First-principles data

DFT-HSE06 predicts that a substitutional Ge impurity at the Sb site (GeSb) (site 1 of 2) in AsIn2Sb (P1) (1 in 8) has a substitutional energy of 1.19 eV. r2SCAN+D3(BJ)-ATM gives a neutral As antisite on the C site (AsC) (next to 6 Zr) in AsCNbZr (P-3m1) (32-atom cell) a DOS near EF (about ±0.4 eV) of 0.246 states/eV per atom. DFT-r2SCAN gives CSSc4Se2 (I-4m2) an E_form of -1.64 eV/atom. r2SCAN+SOC gives a neutral Ir-site vacancy (VIr) (site 2 of 3) in Ir3Ti4 (P-1) (28-atom cell) a DOS near EF (about ±0.4 eV) of 0.730 states/eV per atom. r2SCAN+rVV10 predicts that a substitutional Fe impurity at the Ni site (FeNi) in CoGa6Ni2 (P-3m1) (1 in 8) has a substitutional energy of 1.20 eV. r2SCAN+D3(BJ) predicts that a substitutional Br impurity at the Se site (Br_Se) in S7SeVW3 (P3m1) (1 in 4) has a lattice constant a of 3.182 Å, a c-axis length of 24.60 Å, a ⟨d⟩ from the doped site to its 3 NNs of 2.593 Å and a lattice volume change on a per-atom basis of -0.721 %. DFT-r2SCAN gives chalcopyrite As2SiZn (I-42d) a median optical transition energy E_med of 4.263 eV. DFT-PBEsol gives a substitutional Ag impurity at the vanadium site (Ag_V) in D022 Al3V (1 in 9) a substitutional energy of 1.81 eV. DFT-PBEsol gives Hf2RuTa (P4/mmm) a single-crystal elastic constant C13 of 129.7 GPa, a single-crystal elastic constant C33 of 226.1 GPa, a single-crystal elastic constant C44 of 91.02 GPa, a VRH Poisson's ratio of 0.304, a polycrystalline longitudinal sound velocity of 4.343 km/s and a transverse elastic wave velocity in the polycrystal of 2.304 km/s. r2SCAN+SOC predicts that a neutral B interstitial in La2Pd6Zn (P-3m1) (27-atom cell) has a DOS near EF (about ±0.4 eV) of 0.304 states/eV per atom. DFT-PBEsol predicts that Nb2O8ScY (I-4) has a cell volume per atom of 11.4 Å3/atom. BEEF-vdW predicts that Fe4Sn6Y (I-42m) has a magnetic moment per atom of 0.73 μ_B/atom. DFT-HSE06 gives the CsKS (100) surface (P4/nmm) (15.1 Å film) an avg. NN distance rNN of 3.184 Å, a slab thickness between the outermost nuclei of 13.39 Å and a separation of the closest pair of atoms of 3.015 Å. MS1 predicts that Sn substituting for Al in NiCuZnAl (P4mm) (1 in 8) has a DOS near EF (about ±0.4 eV) of 0.342 states/eV per atom. BEEF-vdW gives Al3RuTa2 (P63/mmc) a computed band-gap energy of 0.00 eV. DFT-r2SCAN predicts that the CdLaPd (10-10) surface (P-62m) (13.2 Å film) has a WF of 2.89 eV. DFT-PBEsol gives a (11-20)-oriented film of GaNTi2 (about 9 Å thick (on the ordered crystal's own axes), with Fe for the outermost Ti) a computed band-gap energy of 0.00 eV. DFT-HSE06 predicts that the S4SnTi (001) surface (P21/c) (12.2 Å film) (remark: doubtful: it includes the strain energy of another functional's geometry) has a surface energy of -0.49 J m⁻². DFT-r2SCAN predicts that a (100) film of ZrMnPt2 (about 8 Å thick) has a WF of 4.38 eV. DFT (LDA) gives Zn substituting for Mg in LiNbO3-type MgTiO3 (R3c) (1 in 8) a computed widest band gap in the vicinity of the Fermi level of 3.275 eV and a computed energy separation between the highest filled and lowest empty states of 3.275 eV. In the lab, undoped MgTiO3 (R-3) shows a band gap of 3.7 eV (298 K). DFT-PBEsol gives a substitutional Co impurity at the Fe site (CoFe) (next to 4 Fe and 4 Ge) in Fe3Ge (Fm-3m) (1 in 24) a DOS near EF (about ±0.4 eV) of 0.845 states/eV per atom, a spin polarisation in the vicinity of the Fermi level of 1.98 %, a total spin moment ms of the cell of 40.21 Bohr magnetons and a maximum local spin moment of 2.597 Bohr magnetons. HLE16 gives the (0001) surface of BiF3 (P-3c1) (7.2 Å film) an ionisation energy of 10.49 eV. DFT-PBEsol predicts that Sn substituting for Si in Au4Si (C2221) (1 in 6) has a DOS near EF (about ±0.4 eV) of 0.178 states/eV per atom. DFT-r2SCAN gives the Rh2YZn4 (100) surface (P42/mnm) (11.0 Å film) a DOS near EF (about ±0.2 eV) of 0.324 states/eV per atom.